Simulation summary

Crystal, Case, Theory, Remark, net Si gain per ALD cycle at a substrate temperature of 100 °C [atoms/nm²], net Ti gain per ALD cycle at a substrate temperature of 100 °C [atoms/nm²]
"three-step thermal ALD of TiSi2 on silicon-terminated C54-phase TiSi2(111) with TiF4, SiHCl3 and H2 pulsed in that order", "doses: 10 Pa for 2 s then 100 Pa for 10 s then 100 Pa for 10 s, with 5 s purges", a mean-field microkinetic model on r2SCAN+rVV10//rev-vdW-DF2 (worse than guessing on published processes), "this model missed its lab check; some by-products' volatility is assumed; saturation is unsure, as dense layers rebuild the surface; no growth of TiSi2; that may be false, as this functional puts deposition too far uphill; not yet steady", 0.0071, 0.0077